DFT results

compound	case	theory	remark	−(1/N)(dE/dx)_n at E = 104 eV [eV Å²]	−(1/N)(dE/dx)_n at E = 311 eV [eV Å²]	−(1/N)(dE/dx)_n at E = 1036 eV [eV Å²]	−(1/N)(dE/dx)_n at E = 3107 eV [eV Å²]
an isolated pair of neutral He and Cd atoms	lowest electronic state found, classical scattering by the repulsive part of the potential, He striking Cd at rest, by laboratory energy	scalar-relativistic r²SCAN	not checked against measurements	11.6	17.1	23.9	26.2